Calculated properties

MgPdGa, (10-10)-oriented slab, ~8 Å thick, indexed on the ordered crystal's axes, outermost Ga replaced by In
functional: MS0
work function Φ: 4.23 eV